## RuIr5 (space group C2/m), (100) surface, 6.6 Å film
DFT-LDA results
mean distance to the nearest neighbour: 2.629 Å
distance between the film's outermost nuclei: 4.270 Å
shortest distance between two atoms: 2.619 Å

## Co (space group Fm-3m), (110) surface, 4.9 Å film
GGA-PBE results
remark: doubtful
work function: 4.5 eV
experiment: Co (fcc, Fm-3m): work function = 5 eV